{"formula": "NaAlSe₂", "sg": "I4̄2d", "xc": "HSE06 hybrid DFT", "theoretical electronic band gap [eV]": 3.7}
{"formula": "Tc2BeB2", "sg": "P4/mbm", "xc": "r2SCAN meta-GGA", "theoretical electronic band gap [eV]": 0.0}
{"formula": "calcite-type ScBO₃", "xc": "HSE06 hybrid DFT", "theoretical electronic band gap [eV]": 6.3}
{"formula": "alpha-TiNI", "sg": "Pmmn", "xc": "HSE06 hybrid DFT", "theoretical electronic band gap [eV]": 0.5}
{"formula": "InSbS₂", "sg": "Pc", "xc": "DD-RSH-CAM with spin-orbit coupling", "theoretical electronic band gap [eV]": 0.8}
{"formula": "Ti₃Pt₅", "sg": "Ibam", "xc": "r2SCAN meta-GGA", "theoretical electronic band gap [eV]": 0.0}
{"formula": "MoO₃", "sg": "P6₃/m", "xc": "HSE06 hybrid DFT", "theoretical electronic band gap [eV]": 4.3, "measured": "MoO3 (α, orthorhombic, Pnma): optical gap 3.1 eV (powder, 298 K, approximate, UV-Vis diffuse reflectance)"}
{"formula": "Cs₂SrHgBr₆", "sg": "I4/m", "xc": "HSE06 hybrid DFT", "theoretical electronic band gap [eV]": 3.3}